Experiment gives CdTe (zincblende, F-43m) a bulk modulus of 42 GPa. Within PBE, CdTe (cadmium telluride) in #194 is found to have a bulk modulus of 46 GPa.
ordered LiGaSe$_{1.5}$Te$_{0.5}$ in #160 was studied in PBE+D3(BJ), where its density of states within about 0.2 eV of the Fermi level equals 0.512 states/eV per atom.